LaTiRh (P4/nmm, #129) was studied in r²SCAN, where its interband contribution to ε2 at 0.5 eV equals 42, its interband contribution to ε2 at 0.75 eV equals 21, its interband contribution to ε2 at 1 eV equals 21, its interband contribution to ε2 at 1.25 eV equals 30, its interband contribution to ε2 at 1.5 eV equals 23 and its interband contribution to ε2 at 2 eV equals 17.

La₆BiP₂Te₃ (C2/m, #12) was studied in r2SCAN+rVV10, where its interband contribution to ε2 at 0.5 eV equals 47, its interband contribution to ε2 at 0.75 eV equals 16, its interband contribution to ε2 at 1 eV equals 6.8, its interband contribution to ε2 at 1.25 eV equals 3.2, its interband contribution to ε2 at 1.5 eV equals 1.8 and its interband contribution to ε2 at 2 eV equals 3.7.

La₃CuAl (C2/m, #12) was studied in r²SCAN, where its interband contribution to ε2 at 3 eV equals 9.4 and its interband contribution to ε2 at 5 eV equals 5.1.

Within r²SCAN, Sc₈CS₃ (R-3m, #166) is found to have an interband contribution to ε2 at 0.5 eV of 52, an interband contribution to ε2 at 0.75 eV of 40, an interband contribution to ε2 at 1 eV of 23, an interband contribution to ε2 at 1.25 eV of 20, an interband contribution to ε2 at 1.5 eV of 17 and an interband contribution to ε2 at 2 eV of 12.